First-principles data

According to HSE06 hybrid DFT, a substitutional Cu impurity at the Ni site (site 2 of 7) in monoclinic CoNi7Ge4 (Pm, monoclinic) (site fraction 1/14) has an energy of substitution of 0.7 eV.
At the SevenNet-l3i5 (machine-learned potential) level, a substitutional Si impurity at the Sb site (site 1 of 3) in triclinic In2Al2PSb3 (P1, triclinic) (site fraction 1/12) shows an energy of substitution of 0.9 eV.
At the PET-OMAD-S (machine-learned potential) level, a substitutional Pd impurity at the Ge site in Cr3Si-type V3Ge (site fraction 1/8) shows an energy of substitution of 0.9 eV.
According to HSE06 hybrid DFT, N substituting for O (site 2 of 4) in FeNbO4 (C2/m) (1 in 24) (remark: not the ground state) has an energy of substitution of 5.3 eV.
At the r2SCAN meta-GGA level, Cd substituting for Zn in AgZn2AlS4 (I-42m) (1 in 8) shows an energy of substitution of 0.3 eV.
According to PET-OMat-S (machine-learned potential), a substitutional Te impurity at the S site (site 1 of 3) in hexagonal BeLa3AlS7 (P63, hexagonal) (site fraction 1/28) has an energy of substitution of 1.6 eV.
According to DFT (PBEsol), a substitutional Co impurity at the Pt site (next to 8 Al and 4 Pt) in tetragonal MnPt3Al2 (P4/mmm, tetragonal) (site fraction 1/12) has an energy of substitution of 0.7 eV.
According to MACE-MPA-0 (machine-learned potential), a substitutional Zr impurity at the Ti site in Heusler TiCo2Ga (site fraction 1/8) has an energy of substitution of 0.5 eV.
According to rSCAN, a substitutional Sr impurity at the Y site in thortveitite-type Y2Si2O7 (site fraction 1/6) (remark: doubtful: it includes the strain energy of another functional's geometry) has an energy of substitution of 4.6 eV.
At the HSE06 hybrid DFT level, a substitutional Sn impurity at the Al site (8-fold site) in orthorhombic Pd5Al3 (Pbam, orthorhombic) (site fraction 1/12) shows an energy of substitution of 1.5 eV.
According to r²SCAN+D3(BJ)-ATM, a substitutional Sc impurity at the Al site (site 1 of 5) in trigonal Ga3Al5N7P (P3m1, trigonal) (site fraction 1/15) has an energy of substitution of -0.5 eV.
According to DFT-LDA, a substitutional Zn impurity at the In site in cubic MgCu4In (F-43m, cubic) (site fraction 1/4) has an energy of substitution of 0.4 eV.
At the PET-OMat-S (machine-learned potential) level, a substitutional Au impurity at the Sn site in orthorhombic SnAl4O7 (Pmn21, orthorhombic) (site fraction 1/4) shows an energy of substitution of 3.6 eV.
According to r2SCAN meta-GGA, a substitutional Mn impurity at the Mo site (4-fold site) in rhombohedral MoRuCoSi3 (R3m, rhombohedral) (site fraction 1/6) has an energy of substitution of 0.3 eV.
According to r2SCAN meta-GGA, a substitutional In impurity at the Bi site in trigonal NiBiTe (P3m1, trigonal) (site fraction 1/9) has an energy of substitution of 0.1 eV.
According to r²SCAN+D3(BJ), N substituting for O in BaSr3Sb2O (I4mm) (1 in 5) has an energy of substitution of 5.1 eV.
According to DFT (PBEsol), O substituting for F (site 2 of 4) in BaBr2F8 (I-4) (1 in 32) has an energy of substitution of 2.2 eV.
At the DFT (PBEsol) level, Cd substituting for Ag in SrAg2Al5 (Immm) (1 in 8) shows an energy of substitution of 0.7 eV.
According to HSE06 hybrid DFT, a substitutional Bi impurity at the Pb site in trigonal Ti6Pb2O (P-3m1, trigonal) (site fraction 1/6) has an energy of substitution of -0.1 eV.
According to MS-PBEl, P substituting for As (site 2 of 2) in In7As4Sb3 (R3) (1 in 8) (remark: doubtful: it includes the strain energy of another functional's geometry) has an energy of substitution of 0.1 eV.
According to HSE06 hybrid DFT, Pb substituting for In (site 4 of 4) in In4Ga4As7Sb (Pm) (1 in 8) (remark: doubtful: it includes the strain energy of another functional's geometry) has an energy of substitution of 1.5 eV.
At the r2SCAN meta-GGA level, Ca substituting for Nb in Nb3Te4 (P63/m) (1 in 12) shows an energy of substitution of -1.0 eV.
According to OFR2, a substitutional Al impurity at the Zn site in cubic CaMgYZn (F-43m, cubic) (site fraction 1/8) (remark: doubtful: it includes the strain energy of another functional's geometry) has an energy of substitution of -0.4 eV.
According to optB88-vdW, a substitutional Sb impurity at the Ti site in tetragonal TiAl2 (I41/amd, tetragonal) (site fraction 1/8) (remark: doubtful: it includes the strain energy of another functional's geometry) has an energy of substitution of 3.0 eV.
According to PET-MAD-S 1.6 (machine-learned potential), a substitutional Si impurity at the In site (4-fold site) in tetragonal In3O4 (I41/amd, tetragonal) (site fraction 1/12) has an energy of substitution of -0.8 eV.
At the rev-vdW-DF2 level, a substitutional Sb impurity at the Bi site in cubic PtBiSe (P213, cubic) (site fraction 1/8) (remark: doubtful: it includes the strain energy of another functional's geometry) shows an energy of substitution of -0.2 eV.
At the optB86b-vdW level, a substitutional Sb impurity at the Nb site in A15 Nb3Si (site fraction 1/24) (remark: doubtful: it includes the strain energy of another functional's geometry) shows an energy of substitution of 0.6 eV.
At the TM level, a substitutional Pd impurity at the Cr site in Cr2AlC MAX phase (P63/mmc, hexagonal) (site fraction 1/16) (remark: doubtful: it includes the strain energy of another functional's geometry) shows an energy of substitution of 1.2 eV.
According to r²SCAN+D4, Bi substituting for Te (next to 4 Zn) in MgCdZn2Te4 (P3m1) (1 in 16) has an energy of substitution of 2.1 eV.
According to DFT (PBEsol), a substitutional Sb impurity at the Ge site (next to 3 Ge and 1 Si) in orthorhombic ordered Si0.5Ge0.5 (Cmc21, orthorhombic) (site fraction 1/18) has an energy of substitution of 0.7 eV.
At the DFT (PBEsol) level, a substitutional Se impurity at the Te site in trigonal La6IrTe2 (P31m, trigonal) (site fraction 1/6) shows an energy of substitution of -0.4 eV.
According to HSE06 hybrid DFT, V substituting for Al in chalcopyrite AgAlS2 (I-42d) (1 in 8) (remark: doubtful: it includes the strain energy of another functional's geometry) has an energy of substitution of 0.3 eV.